Calculated properties

Formula; Symmetry; Case; Theory; Remark; Work function [eV]
TeAsCl; #186; sheet, number of layers: 5; r2SCAN+D3(BJ); doubtful; 7.27